beta-Ga2O3, pair made of the O vacancy and the O vacancy, charge +1, spin 1/2, on the O site with 3 Ga at a mean 1.91 Å and the O site with 3 Ga at a mean 1.87 Å, about C1 symmetry, nucleus: O with 4 Ga at 1.91 to 2.08 Å, 4.23 Å from the atom with the most spin / r2SCAN on HSE06 geometries (remark: this charge is never the stable one) / quadrupole coupling eQVzz/h of ¹⁷O: -2.60 MHz / net spin on the atom (in its Voronoi cell): 0.029 electrons
o-HfO2 (Pca21), pair made of a F atom occupying an O lattice site and the H interstitial, charge -1, spin 1/2, on the O site with 3 Hf at a mean 2.10 Å, about C1 symmetry, nucleus: O with 3 Hf at 2.04 to 2.14 Å and 1 H at 2.31 Å, 2.14 Å from the atom with the most spin / r2SCAN on HSE06 geometries (remark: this charge is never the stable one; the electron may be partly the host's own) / quadrupole coupling eQVzz/h of ¹⁷O: 1.64 MHz / net spin on the atom (in its Voronoi cell): 0.069 electrons
theta-Al2O3 (C2/m), Hf on Al's site next to Si on Al's site, charge +1, spin 1/2, on the Al site with 4 O at a mean 1.77 Å and the Al site with 6 O at a mean 1.93 Å, about Cs symmetry, nucleus: O with 2 Al at 1.76 to 1.81 Å and 1 Hf at 2.04 Å, 2.04 Å from the atom with the most spin, mean of 2 alike / r2SCAN on HSE06 geometries (remark: this charge is never the stable one) / quadrupole coupling eQVzz/h of ¹⁷O: -1.26 MHz / net spin on the atom (in its Voronoi cell): 0.078 electrons
anatase TiO2 (I41/amd), Co on Ti's site, charge +1, spin 1, about Cs symmetry, nucleus: O with 1 Co at 1.77 Å and 2 Ti at 2.01 Å, 1.77 Å from the atom with the most spin / r2SCAN on HSE06 geometries (remark: a lower, rearranged state exists) / quadrupole coupling eQVzz/h of ¹⁷O: -4.46 MHz / net spin on the atom (in its Voronoi cell): 0.166 electrons